Simulation summary

When V_Ga + 2 H near the Al2SiO5/GaN(0001) interface (3.5 Å from the Al2SiO5/Ga-face GaN(0001) interface (interface 1), on the GaN side) is calculated with HSE06 hybrid DFT (remark: one site in one model), the net spin polarization N↑ − N↓ in charge state +5 is 0.00 μB. When Re adatom on free-standing 1L 1H-WSe2 with a V_W + 3V_Se defect complex of adjacent sites, cut from the upper face is calculated with r2SCAN+rVV10 (remark: this method missed its lab check), the binding energy at the most stable site, relative to the free atom (positive = bound) is 7.90 eV, the energy change on moving one Re atom from the bulk to its most stable site is 0.06 eV and the energy of the most strongly bound site measured from the adatom state on the pristine sheet is -7.08 eV.